{"formula": "RbVI3", "sg": "P63/mmc", "xc": "MACE-MPA-0 (machine-learned potential)", "remark": "not the ground state", "elastic constant C11 [GPa]": 22.07, "elastic constant C12 [GPa]": 10.64, "elastic constant C13 [GPa]": 5.29, "elastic constant C33 [GPa]": 28.40, "elastic constant C44 [GPa]": -0.84}
{"formula": "Al2CuAgS4", "sg": "I-42m", "xc": "r2SCAN+D3(BJ)", "hole mass (harmonic mean over directions) [m_e]": 0.701}
{"formula": "In6NP4As", "sg": "R3", "xc": "GAM", "volume [Å³ per atom]": 25}
{"formula": "CsZn4BiAs2", "sg": "P4/mmm", "xc": "r²SCAN", "lowest optical phonon at the zone centre (negative if imaginary) [cm⁻¹]": -41.54}